At the r2SCAN+D4 level, CNSI (P2<sub>1</sub>) shows a formation energy of 0.4 eV per atom.
At the HSE06 level, the strontium copper arsenide SrCuAs (P6<sub>3</sub>/mmc) shows a formation energy of -0.9 eV per atom.
As measured, Sr(OH)2 (Pnma) has a formation enthalpy of -959.4 kJ/mol (298 K). At the r2SCAN+rVV10 level, strontium hydroxide (Cm) shows a formation energy of -2.0 eV per atom.
According to r2SCAN, K2Au7Zn3 (P-6m2) has a formation energy of -0.3 eV per atom.
At the PBE level, the rubidium silver vanadium selenide Rb<sub>2</sub>AgVSe<sub>4</sub> (Fddd) shows a formation energy of -0.8 eV per atom.
At the r2SCAN+rVV10 level, hafnium oxysulfide (R-3m) shows a formation energy of -2.8 eV per atom.
At the r2SCAN+rVV10 level, CaSnF4 (P4/nmm) shows a formation energy of -3.3 eV per atom.
At the r2SCAN level, K2NaSbF6 (Fm-3m) shows a formation energy of -2.8 eV per atom.
At the HSEsol level, the cadmium gallium aluminum sulfide CdGaAlS<sub>4</sub> (I-4) shows a formation energy of -1.0 eV per atom.
According to PBE, the thallium zinc iodide Tl<sub>2</sub>ZnI<sub>4</sub> (P2<sub>1</sub>) has a formation energy of -0.7 eV per atom.
According to PBE, the silver samarium oxide Ag<sub>2</sub>SmO<sub>4</sub> (I4<sub>1</sub>/a) has a formation energy of -1.3 eV per atom.
At the r2SCAN+D4 level, C<sub>6</sub>H<sub>6</sub>O<sub>4</sub>N<sub>2</sub>S (Cc) shows a formation energy of -0.2 eV per atom.
At the r2SCAN level, the lanthanum lutetium nitride LaLu<sub>4</sub>N<sub>5</sub> (R-3m) shows a formation energy of -1.9 eV per atom.
According to r2SCAN, the lithium barium tin arsenide Li<sub>3</sub>Ba<sub>3</sub>Sn<sub>2</sub>As (P-6m2) (NM calculation) has a formation energy of -0.7 eV per atom.
At the r2SCAN level, Cr<sub>2</sub>S<sub>2</sub>Cl (Pnma) shows a formation energy of -1.1 eV per atom.
According to r2SCAN, Ti<sub>2</sub>NbNi<sub>9</sub> intermetallic (R-3m) has a formation energy of -0.4 eV per atom.
According to r2SCAN, Mg4Mn2GeO8 (I4/mmm) has a formation energy of -2.5 eV per atom.
At the PBE level, the calcium platinum oxide Ca<sub>2</sub>Pt<sub>3</sub>O<sub>8</sub> (R-3m) shows a formation energy of -1.2 eV per atom.
According to r2SCAN, TiCoBe<sub>3</sub> intermetallic (P4/mmm) has a formation energy of -0.1 eV per atom.
At the r2SCAN level, the yttrium scandium nickel silicide YScNiSi<sub>2</sub> (C2/m) shows a formation energy of -0.9 eV per atom.
According to r2SCAN, Pb2MnF6 (C2/m) has a formation energy of -2.6 eV per atom.
According to r2SCAN+U, Sr<sub>3</sub>Fe<sub>2</sub>O<sub>5</sub>F<sub>2</sub> (I4/mmm) has a formation energy of -2.9 eV per atom.
According to r2SCAN+U, tavorite iron fluorosulfate (C2/c) has a formation energy of -1.8 eV per atom.
According to r2SCAN+rVV10, the cesium palladium fluoride CsPdF<sub>5</sub> (Immm) (NM calculation) has a formation energy of -2.0 eV per atom.
According to r2SCAN+rVV10, Zr<sub>2</sub>IBrCl<sub>2</sub> (P-1) has a formation energy of -1.6 eV per atom.
At the r2SCAN level, Na2CdS2 (Pbcn) shows a formation energy of -1.1 eV per atom.
According to r2SCAN+rVV10, the rubidium silver selenide RbAg<sub>5</sub>Se<sub>3</sub> (P4/nbm) has a formation energy of -0.4 eV per atom.
When NiFe2O4 (cubic, Fd-3m) is measured, the formation enthalpy is -1077 kJ/mol. According to r2SCAN, nickel ferrite (R3m) has a formation energy of -1.5 eV per atom.
According to r2SCAN+rVV10, the strontium mercury telluride SrHgTe<sub>2</sub> (C2/m) has a formation energy of -1.0 eV per atom.
At the r2SCAN level, U<sub>2</sub>ReIr intermetallic (Pmm2) shows a formation energy of -0.2 eV per atom.
At the r2SCAN+rVV10 level, CaGeP2 (I-42d) shows a formation energy of -0.6 eV per atom.
According to PBE, the calcium thallium nitride Ca<sub>7</sub>Tl<sub>3</sub>N<sub>2</sub> (Cmmm) has a formation energy of -0.6 eV per atom.